Calculated properties

extra cobalt atom in phosphosilicate glass with a 1:8 P-to-Si ratio, charge 0 e, most stable site in each amorphous cell, cell-averaged by r²SCAN (remark: not checked against measurements; the glass is a bond-switching model) → E_sol vs. bulk Co 2.42 eV, solution energy relative to an isolated Co atom -2.21 eV
Si(110), with one H on each top Si atom, etch step (*Si)Si(OH)3 + H2O(g) → *SiH + Si(OH)4(g) (H2O breaking the last Si-Si back bond; once the site has reacted with 2 H2O), 1.25 nm² cell by rev-vdW-DF2//r²SCAN+rVV10 (remark: not checked against measurements) → adsorption energy of the pre-reaction complex (negative if exothermic) -0.47 eV
β-Ga2O3 (C2/m), Ca on Ga's site next to Fe on Ga's site, in its lowest form at each charge by r²SCAN (remark: not checked against measurements) → defect relaxation volume in charge state -1 at EF = E_VBM 14.7 Å^3, relaxation volume in charge state -1 with the Fermi level at the conduction band minimum 7.4 Å^3
bare Rh(111), band of the O-C stretch of CH3 bonded to O (one mode per cell) at the reacting site before the step OMe* → O* + CH3* (earlier: OMe is adsorbed alone), 1.0 nm² cell by r²SCAN+rVV10 → mean length of the bonds involved in the stretch 1.428 Å, Cartesian harmonic force constant k coupling the two atoms along their bond 17.7 eV/Å²
cubic indium oxide, Sn-C pair (Sn(In)–C(O)), ground-state configuration in each charge state by HSE (remark: not checked against measurements) → defect relaxation volume for q = 0 3.4 Å^3
Ru(0001) with a quarter monolayer of atomic oxygen adsorbed at hcp hollows in a (2×2) arrangement, Br atom (in Br3Ti; bonded to Ti, and to Ru of the surface) of reacted TiBr4 (split into Br3Ti (on O and Ru) and Br (on Ru)), surface coverage 0.99 nm⁻² by RPBE ΔSCF on r²SCAN+rVV10 geometries (remark: not checked against measurements; other products may be lower) → ΔBE(Br 3d5/2) vs. Br bonded to Ti in TiBr4(g) (adsorbate-free surface work function Φ added) -1.87 eV
amorphous Al2SiO5, reaction Al-O + HCl → Al-Cl + H-O of one molecule with one Al-O bond, at one 1.81 Å bond picked as typical, with the attacked Al bonded to 4 O, and the leaving O to 1 Si and 2 Al at angles of 112° and 122° to the bond by r²SCAN on r²SCAN+rVV10 geometries (remark: the same calculation in r2SCAN+rVV10 missed its lab check on reaction energies; a learned potential made the glass; other bonds change too; the search is unsure in glasses with a metal) → overall reaction energy from the free gas molecule and guest-free glass to the product (negative if downhill) 1.64 eV
iodine-passivated Ge(100)-2×1 surface with one iodine atom on each dimer atom, etch step (*Ge)2(*GeI)GeI + F2(g) → (*Ge)2GeIF + *GeIF (F2 breaking the Ge-Ge dimer bond), in-plane cell area of 1.28 nm² by HSE06-D3(BJ)//r²SCAN+rVV10 (remark: its k-points omit Γ, so the gap may be too wide) → calculated band gap of the thin slab before the reaction step, including surface states 1.51 eV, E_HOMO (slab, before reaction, vs. vacuum) -5.80 eV, vacuum-aligned LUMO level of the starting slab -4.29 eV, calculated thin-slab band gap including surface states after the reaction step and removal of any gaseous product 1.41 eV, position of the slab's highest occupied electronic level after the step and loss of any gaseous product (vacuum level set to zero) -5.76 eV, position of the slab's lowest empty electronic level after the step and loss of any gaseous product (vacuum level set to zero) -4.35 eV
Ti5Si3 (P63/mcm), Rh on Ti's site, the lowest of the inequivalent sites by r²SCAN → Rh site moment, m(Rh) 0 μB, trace of the relaxation volume tensor -4.8 Å^3, shortest Rh-Ti interatomic distance 2.56 Å, shortest Rh-Si interatomic distance 2.58 Å
amorphous In-Zn-O with In:Zn = 5:1, In atom (bonded to 5 O at 2.04 to 2.23 Å) (the lower in coupling of 2 such), quenched sample no. 5, free of defects by r²SCAN with semicore states (remark: such values missed their lab check, which had only other elements; a learned potential made the glass) → C_Q(¹¹⁵In) 74 MHz
cubic diamond (carbon), substitutional Ir impurity (Ir(C)), q = -1 by r²SCAN → Ir off-centering distance d_off 0.25 Å
amorphous phase of In-Ga-Zn-O with 1:3:6 cation stoichiometry, O atom (bonded to 1 In, 1 Ga and 1 Zn; 4.00 Å from the defect) at an O vacancy holding two H (charge 0; as two H on metals; the missing O was bonded to 1 Ga and 3 Zn; nearest metals Ga at 1.6 Å, Zn at 2.1 Å, Zn at 2.2 Å, Zn at 2.7 Å and Zn at 3.4 Å) by r²SCAN (remark: not checked against measurements; a learned potential made the glass; with the core hole its sign may differ) → initial-state contribution to the O 1s binding energy shift from the average over O atoms in the defect-free film -0.20 eV, O 1s binding energy shift without final-state effects, relative to the same atom in the absence of the defect -0.05 eV
hydroxylated m-HfO2(-111) with 2.3 terminal and 2.3 bridging OH per nm², reaction O-Mg(C5H5)* + H2O → O-Mg(OH)* + CpH (co-reactant's ligand exchange; following O-H* + MgCp2 → O-Mg(C5H5)* + CpH; the grafted Mg is bonded to two O and one OH of the surface), simulation cell of area 1.31 nm² by r²SCAN+rVV10 → ZPE contribution to the adsorption energy of the intact reactant 0.12 eV, zero-point contribution to the reaction energy, with reactants and products each at infinite separation 0.08 eV
β-silicon nitride (No. 176), Ti-P pair (Ti(Si)–P(Si)), charge -2, spin 1/2, about C1 symmetry, nucleus: Si with 4 N at 1.67 to 1.77 Å, 2.96 Å from the atom with the most spin by DD-PBE0 on HSE06 geometries → net unpaired spin inside the atomic Voronoi polyhedron 0.005 electrons
SiH3SiH2SiH2 adsorbed on Si-terminated CoSi2(111) precovered with 5.4 Co per nm², 1.12 nm² cell by rev-vdW-DF2 (remark: an adsorbate has partly split) → q_Bader(ads) 0.29 e, adsorption-induced work function change 0.31 eV, wavenumber of the stiffest harmonic adsorbate mode 2101 cm⁻¹
amorphous In-Ga-Zn oxide (In:Ga:Zn = 5:1:3), O atom (neighbours Zn at 1.99 Å (which has 3 O), In at 2.13 Å (5 O), In at 2.25 Å (6 O), In at 2.41 Å (5 O); 2.51 Å from the defect) at an O vacancy (charge 0; the missing O was bonded to 2 In and 2 Zn; nearest metals Zn at 1.6 Å, Zn at 1.7 Å, In at 2.0 Å, In at 2.3 Å and Ga at 3.3 Å) by r²SCAN (remark: not checked against measurements; a learned potential made the glass; the structure isn't a minimum in HSE06; with the core hole its sign may differ) → initial-state contribution to the O 1s binding energy shift from the average over O atoms in the defect-free film -0.21 eV, O 1s binding energy shift without final-state effects, relative to the same atom in the absence of the defect 0.26 eV
wurtzite-structured Al0.75Y0.25N(0001) thin film with boron-terminated ZrB2(0001) top and bottom electrodes shorted together, 8 cation planes thick, ordered alloy with zigzag chains of the rarer cation, AlB2-type ZrB2 strained to fit the film, abrupt single-domain model, at the interface that the polarization points toward by r²SCAN+rVV10 (remark: not checked against measurements; the electrode is strained by up to 5.6%) → distance between the film's outermost cation plane and the first electrode plane 2.33 Å, buckling Δz of the first electrode plane 0.18 Å, QTAIM charge per unit area on the closer half of the electrode -5.44 e/nm², mean QTAIM charge of the outermost N atoms in the film -2.26 e, z(outermost N) − z(outermost cations) in the film (z pointing outward) -0.43 Å
YAl3N4 (No. 8), K incorporated on the Y sublattice (K(Y)), alloy with an ordered atomic arrangement by HSE (remark: a charge may not be stable; the host's gap may be too narrow) → (+1/0) defect level above the top of the valence band 1.29 eV, (+1/0) defect level below the bottom of the conduction band 2.44 eV, (0/−1) defect level above the top of the valence band 1.39 eV, (0/−1) defect level below the bottom of the conduction band 2.34 eV
HfZrO4 (Pc), Y on Hf's site next to a vacancy of O, polar orthorhombic phase, Hf and Zr in alternate (001) planes, charge -1, on the O site with 2 Hf at 2.12 to 2.24 Å and 2 Zr at 2.15 to 2.26 Å, atom: Hf with 6 O at 2.04 to 2.28 Å, 2.3 Å from the defect by r²SCAN (remark: the vacancy's electrons may be shared out unevenly) → Hf Bader charge q (ground state) 2.42 e, Hf Bader charge variation ΔQ with respect to the perfect lattice -0.24 e
pristine Pd(111), C atom (in C6H14NSi; bonded to H, N and 2 C; one of 2 alike) of reacted SiH3(NiPr2) (split into C6H14NSi (on Pd) and 3 × H (on Pd)), surface coverage 0.95 nm⁻² by RPBE ΔSCF on r²SCAN+rVV10 geometries (remark: not checked against measurements; other products may be lower; the hole is probably overscreened in this small cell; a charge-transfer final state, so the main line may lie higher) → core-level C 1s binding-energy shift (relative to C bonded to H, N and 2 C in gaseous SiH3(NiPr2), after adding the adsorbate-free surface's work function) -0.35 eV
IGZO (InGaZnO4) (No. 10), W-Li pair (W(In)–Li(Zn)), Ga and Zn ordered in rows, charge +1, spin 1/2, on the In site with 6 O at a mean 2.19 Å, about C1 symmetry, nucleus: W with 6 O at 1.85 to 2.08 Å, part of the defect and with the most spin by DD-PBE0 on HSE06 geometries (remark: sensitive to the k-mesh) → net unpaired spin inside the atomic Voronoi polyhedron 0.767 electrons
gaseous CoI3, name: cobalt triiodide by r²SCAN-D4//ωB97X-D3(BJ) (remark: not checked against measurements; this method's vertical and adiabatic electronic energies are in an impossible order, so at least one is poor) → vertical ionization energy 8.87 eV, IP_ad (cation rearranges during geometry optimization) 9.20 eV
bilayer of CdI2-type ZnBr2 on SnSe2 in parallel AbC AbC stacking (sites lettered from the bottom), stacking order: bottom → top, anions: uppercase, in-plane lattices: strained to match by HSE06 on r²SCAN+rVV10 geometries (remark: not checked against measurements) → calculated band gap Eg 1.4 eV
amorphous phase of In-Ga-Zn-O with 2:3:1 cation stoichiometry, Zn atom (bonded to 4 O; 3.77 Å from the defect) at an O vacancy (charge 0; the missing O was bonded to 3 In; nearest metals In at 1.8 Å, In at 2.0 Å, In at 2.5 Å, Zn at 3.4 Å and Ga at 3.5 Å) by HSE06 on r²SCAN geometries (remark: such values missed their lab check; a learned potential made the glass) → ⁶⁷Zn NQCC (C_Q) 30.2 MHz